compound & symmetry & method & result \\
\hline
Ca5Zn2Ga & I4/mcm & r²SCAN & Ga atomic magnetic moment μ(Ga) -0.09 μB \\
Ag3NiF6 & P21/c & r2SCAN+U & Ni atomic magnetic moment μ(Ni) 1.68 μB \\
BaScSb & P4/nmm & r2SCAN+rVV10 & Ba atomic magnetic moment μ(Ba) 0.21 μB; Sc atomic magnetic moment μ(Sc) 0.78 μB; Sb atomic magnetic moment μ(Sb) -0.04 μB \\
Sc2FePt & P4/mmm & r²SCAN & Sc atomic magnetic moment μ(Sc) -0.30 μB; Fe atomic magnetic moment μ(Fe) 2.49 μB; Pt atomic magnetic moment μ(Pt) 0.04 μB \\
HfFeAl & P-62m & r²SCAN & Hf atomic magnetic moment μ(Hf) -0.19 μB \\
K2LaPuS4 & P2/m & r2SCAN+rVV10 & Pu atomic magnetic moment μ(Pu) 4.74 μB \\
Nb2MoMn & Fm-3m & r²SCAN & Nb atomic magnetic moment μ(Nb) -0.40 μB; Mo atomic magnetic moment μ(Mo) 0.18 μB; Mn atomic magnetic moment μ(Mn) 1.63 μB \\
VNi6Rh2 & C2/m & r²SCAN & V atomic magnetic moment μ(V) -0.46 μB; Rh atomic magnetic moment μ(Rh) 0.44 μB \\
CsBe2TiF8 & P-1 & r2SCAN+U & Ti atomic magnetic moment μ(Ti) 0.73 μB \\
VMnRh2 & P4/mmm & r²SCAN & V atomic magnetic moment μ(V) -1.33 μB; Mn atomic magnetic moment μ(Mn) 3.60 μB; Rh atomic magnetic moment μ(Rh) 0.18 μB \\
K2HgZn3F12 & C2/m & r²SCAN & Hg atomic magnetic moment μ(Hg) 0.27 μB \\
KSr2NpCl8 & Pmmm & r2SCAN+rVV10 & Np atomic magnetic moment μ(Np) 3.74 μB \\